DFT results

| crystal | symmetry | method | result | measured |
|---|---|---|---|---|
| K2PdBr4 (potassium tetrabromopalladate) | P4/mmm, tetragonal | r2SCAN | theoretical density 3.51 g/cm³; energy above the lowest-energy combination of other phases -27 meV atom⁻¹; E_coh 2.94 eV per atom | density 3.559 g/cm³ |
| AuHg2SbF6 | R3, rhombohedral | r2SCAN | theoretical density 8.81 g/cm³; energy above the lowest-energy combination of other phases 49 meV atom⁻¹; E_coh 2.99 eV per atom; DOS at the Fermi level 0.07 per eV per atom | - |
| ThRh | Cmcm | r2SCAN | formation enthalpy -1.00 eV per atom | formation enthalpy -232.6 kJ/mol (orthorhombic, 298 K) |
| Na2TiO3 | C2/c | r2SCAN+rVV10 | V/N 13.1 A^3/atom | - |